First-principles data

Compound	Space group	System	Method	Remark	Isotropic ⁹¹Zr hyperfine coupling a [MHz]
monoclinic ZrO2	P21/c	Ga on Zr's site next to N on O's site, charge +1, spin 1/2, on the O site with 3 Zr at a mean 2.09 Å, about C1 symmetry, nucleus: Zr with 7 O at 2.02 to 2.37 Å, 3.29 Å from the atom with the most spin	r2SCAN on HSE06 geometries	this charge is never the stable one; the isotropic part is numerically unsure by about 3 MHz; the isotropic part lacks core polarization; in a test radical the isotropic part was over 25% off the all-electron value	-8.35